compound; system; functional; remark; result
Co interstitial in a-ZrSiO4; total charge 0, sample mean over the set of cells; HSE06 on r2SCAN geometries; "not checked against measurements; a learned potential made the glass; charge or spin leaves the guest in some cells"; energy barrier to migrate 10 Å from the most stable site 1.51 eV
CuAu-I ordered As2GaIn; H_i-Be_Ga pair, chemically ordered alloy, most stable configuration at every charge state; HSE06 hybrid DFT; not checked against measurements; "change in defect formation energy at -1.5% volumetric strain under hydrostatic deformation, charge state 0 -4 meV; change in defect formation energy at +1.5% volumetric strain under hydrostatic deformation, charge state 0 2 meV; ΔE_form (-2% biaxial strain, (001) plane, q = 0) 11 meV; ΔE_form (+2% biaxial strain, (001) plane, q = 0) -30 meV; formation energy at -1% strain under uniaxial stress along [100] (tetragonal axes) relative to the unstrained crystal, charge state 0, energetically most favourable orientation -18 meV; formation energy at +1% strain under uniaxial stress along [100] (tetragonal axes) relative to the unstrained crystal, charge state 0, energetically most favourable orientation -31 meV"